DFT results

| crystal | symmetry | method | result |
|---|---|---|---|
| TmAlGe | Cmcm | r²SCAN | magnitude of the Ge quadrupole coupling constant 28.3 MHz; highest Ge NQR frequency 4.68 MHz |
| ScCu4ZnGa2 | R-3m | r²SCAN | magnitude of the Zn quadrupole coupling constant 0.428 MHz; highest Zn NQR frequency 0.128 MHz; principal EFG component V_zz at the Ga site 6.67 ×10²¹ V/m²; asymmetry parameter of the electric field gradient at Ga 0.00; magnitude of the Ga quadrupole coupling constant 27.6 MHz; highest Ga NQR frequency 13.8 MHz |
| ScV6Sn6 | P6/mmm | r²SCAN | magnitude of the V quadrupole coupling constant 8.14 MHz; highest V NQR frequency 1.59 MHz |
| Na2BaThF8 | C2 | r²SCAN | magnitude of the Th quadrupole coupling constant 1909 MHz; highest Th NQR frequency 570 MHz |
| SrPtBr4 | I-4m2 | r2SCAN+rVV10 | magnitude of the Br quadrupole coupling constant 296 MHz; highest Br NQR frequency 156 MHz |
| ScPt5Sb | P4/mmm | r²SCAN | magnitude of the Sb quadrupole coupling constant 10.1 MHz; highest Sb NQR frequency 3.03 MHz |
| HfRuAl5 | P4/mmm | r²SCAN | magnitude of the Ru quadrupole coupling constant 6.26 MHz; highest Ru NQR frequency 1.88 MHz |
| ordered Cs1.5Rb0.5ZnCl4 | P-3m1 | r2SCAN+rVV10 | magnitude of the Zn quadrupole coupling constant 10.5 MHz; highest Zn NQR frequency 3.15 MHz |
| Ca3Cu2Zn2Si4 | Immm | r²SCAN | magnitude of the Zn quadrupole coupling constant 27.0 MHz; highest Zn NQR frequency 8.08 MHz |
| Li2MnTiSe4 | P2/m | r²SCAN | magnitude of the Ti quadrupole coupling constant 6.42 MHz; highest Ti NQR frequency 1.37 MHz |
| Ca2Pt5Be4 | Fmmm | r²SCAN | magnitude of the Be quadrupole coupling constant 0.607 MHz; highest Be NQR frequency 0.330 MHz |
| EuMgNi2Ge2 | P-3m1 | r²SCAN | magnitude of the Mg quadrupole coupling constant 7.46 MHz; highest Mg NQR frequency 2.24 MHz; principal EFG component V_zz at the Ni site 1.74 ×10²¹ V/m²; asymmetry parameter of the electric field gradient at Ni 0.05; magnitude of the Ni quadrupole coupling constant 6.83 MHz; highest Ni NQR frequency 3.42 MHz |